DFT results

Q: What does GW (G0W0@PBE) give for InSbSe2Te (R3m, no. 160) ((0001) biaxial strain, ε∥ = +2%, ε⊥ = 0)?
A: The calculated min. direct gap is 0.631 eV.

Q: What does PBE give for Zr3HfSi4 (Pm, no. 6)?
A: The electronic DOS in a window of about ±0.2 eV centered on the Fermi energy is 0.252 states/eV per atom.

Q: What does PBEsol give for Ti2Ba3O7 (Fmm2, no. 42) (ε_biax = +2% in the (001) plane) (remark: doubtful)?
A: The hole eff. mass (directional harmonic avg.) is 1.461 mₑ and the strain energy per atom is 8.180 meV/atom.

Q: What does LDA give for ZrHfSr2O6 (I4/m, no. 87) (ε_biax = -1% in the (001) plane)?
A: The electron band mass is 0.66 mₑ.

Q: What does PBEsol give for BaFe2SnO6 (R32)?
A: The atomic volume is 11.3 Å³ per atom.

Task: estimate the LDA result for CdPbSeTe (R3m, no. 160) (under 3 GPa).
Answer: atomic volume 25.6 Å³ per atom

Q: What does MACE-MPA-0 (machine-learned potential) give for AlScN2 (P4/mmm, no. 123) (ε_biax = +0.8% in the (110) plane) (remark: without LO-TO splitting)?
A: The ω_max(Γ) is 537 1/cm.

Q: What does revTPSS give for TaLi2SbO6 (R3, no. 146)?
A: The calculated band-gap energy is 3.33 eV.

Task: estimate the optB86b-vdW result for TiNaNBr (R3m, no. 160) ((0001) biaxial strain, ε∥ = +3%, ε⊥ = 0) (remark: doubtful).
Answer: electronic DOS in a window of about ±0.2 eV centered on the Fermi energy 0.337 states/eV per atom and spin polarisation near the Fermi level 92.91 %

Task: estimate the PBE result for Mg3O2S (P-3m1, no. 164).
Answer: C33 239.9 GPa, C44 73.78 GPa, ν_VRH 0.244, polycrystalline longitudinal sound velocity 8.093 km/s, vt (polycrystal) 4.711 km/s and θD^el 676.9 K

Q: What does r²SCAN+rVV10 give for MoAsI (R3m, no. 160) (+2% strain along [1-100], no Poisson relaxation)?
A: The electronic DOS in a window of about ±0.2 eV centered on the Fermi energy is 0.222 states/eV per atom and the avg. Fermi velocity vF is 3.363 10⁵ m/s.

Task: estimate the LDA result for VHf2S6 (C2/m, no. 12) (ε_biax = +3.6% in the (010) plane).
Answer: magnetic moment 0.11 μB per atom

Q: What does PBE give for NiCoRuSi6 (P3m1, no. 156)?
A: The electronic DOS in a window of about ±0.2 eV centered on the Fermi energy is 0.352 states/eV per atom.

Q: What does PBEsol give for TaLaO4 (C2/c, no. 15)?
A: The mean distance d_avg of the 8 nearest atoms from the La site is 2.489 angstrom.

Q: What does r2SCAN give for NiPt2Ti3Ge3 (I-4m2, no. 119) (ε_biax = +2.4% in the (001) plane)?
A: The atomic volume is 17.1 Å³ per atom.

Q: What does PBE give for MgHgSe2 (P3m1)?
A: The density is 5.514 g cm⁻³, the average nearest-neighbor distance is 2.635 angstrom, the a-axis lattice constant is 4.348 angstrom, the c-axis length is 7.040 angstrom and the mean distance d_avg of the 4 nearest atoms from the Hg site is 2.698 angstrom.